Calculated properties

Calculations on a neutral vacancy on the Ti sublattice (VTi) (next to 2 In and 10 Ti) in InTi5 [P-62m] (36-atom cell) with HSE06 yield a density of states within about 0.4 eV of the Fermi level of 0.571 states/eV per atom.
Calculations on Al-site Cd (CdAl) (11-fold site) in Al8ZnNi6 [R-3] (1 in 16) with HISS yield a density of states within about 0.4 eV of the Fermi level of 0.244 states/eV per atom.
Calculations on In8RhLa2 [P4/mmm] with PBEsol (remark: doubtful: the average over energy may be far from the value at the Fermi level itself, and can even change the other way) yield a density of states within about 0.4 eV of the Fermi level of 0.420 states/eV per atom.
Calculations on a neutral Cu-on-Ag antisite defect (CuAg) in Cu4AgTi3 [Pmm2] (32-atom cell) with PBEsol yield a density of states within about 0.4 eV of the Fermi level of 0.810 states/eV per atom.
With r2SCAN, we obtain for AuRh2La5 [Fmmm] a density of states within about 0.4 eV of the Fermi level of 1.032 states/eV per atom.
With MS-PBEl, we obtain for Nb-site Ta (TaNb) in NbRbCs2OF5 [I4mm] (1 in 4) (remark: doubtful: a missing or small moment may come from starting with too little spin, or none) a density of states within about 0.4 eV of the Fermi level of 0.280 states/eV per atom.
Calculations on Al3CuLa3Si2 [P31m] with HSE06 yield a density of states within about 0.4 eV of the Fermi level of 0.369 states/eV per atom.
Calculations on a neutral vacancy on the Rh sublattice (VRh) (13-fold site) in In5Rh6La [Cmmm] (36-atom cell) with HSE06 yield a density of states within about 0.4 eV of the Fermi level of 0.306 states/eV per atom.
Calculations on Au-site Li (LiAu) in tetra-auricupride (CuAu) (1 in 16) with r2SCAN yield a density of states within about 0.4 eV of the Fermi level of 0.281 states/eV per atom.
With r2SCAN, we obtain for a neutral Mn-on-Cu antisite in CuMn2Se4 [Fd-3m] (28-atom cell) a density of states within about 0.4 eV of the Fermi level of 0.369 states/eV per atom, a spin polarisation near the Fermi level of 95.59 %, a net spin moment of the cell of 34 μB and a largest spin moment on one atom of 4.229 μB.
With MS0, we obtain for Mn-site Cd (CdMn) in Co4MnY [F-43m] (1 in 4) a density of states within about 0.4 eV of the Fermi level of 0.659 states/eV per atom, a spin polarisation near the Fermi level of -46.45 %, a net spin moment of the cell of 35.17 μB and a largest spin moment on one atom of 3.957 μB.
Calculations on Mg3Pt3In2 [P63/mcm] with LDA yield a density of states within about 0.4 eV of the Fermi level of 0.361 states/eV per atom.
With r2SCAN, we obtain for PdNi5Ge3 [Amm2] a density of states within about 0.4 eV of the Fermi level of 0.395 states/eV per atom and an energy of mixing from Pd2Ge and Ni2Ge in the P-62m structure of 43.90 meV/atom.
Calculations on Ge-site Sn (SnGe) (site 3 of 3) in ZnPt3Sr2Ge4 [C222] (1 in 12) with r2SCAN yield a density of states within about 0.4 eV of the Fermi level of 0.386 states/eV per atom.
Calculations on Hf2CSe [R3m] with HSE06 yield a density of states within about 0.4 eV of the Fermi level of 0.140 states/eV per atom.
Calculations on Ca-site Ta (TaCa) in Au2CaSr2 [P4/mbm] (1 in 6) with LDA yield a density of states within about 0.4 eV of the Fermi level of 0.660 states/eV per atom.